1. orthorhombic Ti2CaO5 (Cmcm, orthorhombic): r²SCAN distance between the nearest titanium and oxygen atoms 1.67 Å, distance between the nearest calcium and oxygen atoms 2.24 Å
2. cubic SnCuRuNb (F-43m, cubic): r²SCAN distance between the nearest niobium and copper atoms 2.74 Å, distance between the nearest ruthenium and tin atoms 2.74 Å
3. C18H18Cu3N18Na2O6 (P-1): r²SCAN+rVV10 distance between the nearest carbon and hydrogen atoms 1.08 Å, distance between nearest nitrogen atoms 1.15 Å, distance between the nearest carbon and oxygen atoms 1.25 Å, distance between nearest carbon atoms 1.37 Å, distance between the nearest copper and oxygen atoms 1.88 Å, distance between the nearest copper and nitrogen atoms 1.93 Å
4. tetragonal ZnCuTi (P4/nmm, tetragonal): r²SCAN distance between the nearest copper and zinc atoms 2.52 Å, distance between the nearest titanium and copper atoms 2.67 Å
5. monoclinic Ag5Pd2 (C2/c, monoclinic): r²SCAN distance between nearest silver atoms 2.83 Å, distance between the nearest palladium and silver atoms 2.83 Å
6. monoclinic Ta2Am5O12 (C2/m, monoclinic): r²SCAN distance between the nearest tantalum and oxygen atoms 1.95 Å, distance between the nearest americium and oxygen atoms 2.35 Å
7. monoclinic Sc6PtSe3S2 (C2/m, monoclinic): r²SCAN distance between the nearest scandium and sulfur atoms 2.60 Å, distance between the nearest platinum and scandium atoms 2.62 Å, distance between the nearest scandium and selenium atoms 2.72 Å
8. monoclinic V3Zr2Ge4 (P21/c, monoclinic): r²SCAN distance between the nearest vanadium and germanium atoms 2.46 Å, distance between the nearest zirconium and germanium atoms 2.73 Å